First-principles data

DFT-HSE06 predicts that Cs3RbOI2 in Immm, orthorhombic has a longest distance from Rb to its first shell of neighbours of 2.867 Å.